Calculated properties

We ran r2SCAN meta-GGA on Cu₃Ni₂Pt (space group R-3m) and found that its worst-axis resistivity scaling figure of merit ρ0 × λ is 10.8 ×10⁻¹⁶ Ω m² and its spin polarization P of the electric current is 31 %.